Calculated properties

| compound | symmetry | theory | remark | result |
|---|---|---|---|---|
| CdBeTe2 | Pna21 | r2SCAN+rVV10 | - | flatness of the equilibrium crystal shape 1.02; mean specific surface energy of the Wulff polyhedron 0.464 J/m²; E_f of a 5 nm nanoparticle -0.366 eV/atom |
| (01-1)-oriented AgAlSi3O8 surface | P-1 | r2SCAN | perhaps lowered by a distortion | E_surf 1.33 J/m² |
| Mn5Ge2Si | Cmcm | r2SCAN | - | magnetic moment per atom 1.84 μ_B/atom |
| CsPd4Bi12 | Im-3 | r2SCAN+rVV10 | - | magnetic moment per atom 0.00 μ_B/atom |